formula & system & functional & remark & energy relative to the monoclinic film [meV per formula unit] \\
\hline
tetragonal P42/nmc ZrO2 with Si substituting 6.25% of the cations & on a (001) polar-phase template at +1% epitaxial strain, in its own energetically favored orientation, one Zr30Si2O64 quasirandom configuration & DFT-LDA & the same calculation in r2SCAN+rVV10 missed its lab check; the tetragonal cell is distorted, and is tetragonal only on average & -2.8 \\
tetragonal P42/nmc HfO2 with Si substituting 6.25% of the cations & on a (111) polar-phase template at +3% epitaxial strain, in its own energetically favored orientation, one Hf30Si2O64 quasirandom configuration & HSE06 on r2SCAN+rVV10 geometries & the same calculation in r2SCAN+rVV10 missed its lab check; the tetragonal cell is distorted, and is tetragonal only on average & -20.8 \\
tetragonal P42/nmc ZrO2 with Ge substituting 6.25% of the cations & on a (111) polar-phase template at +3% epitaxial strain, in its own energetically favored orientation, one Zr30Ge2O64 quasirandom configuration & r2SCAN+rVV10 & this method missed its lab check; the tetragonal cell is distorted, and is tetragonal only on average & -9.5 \\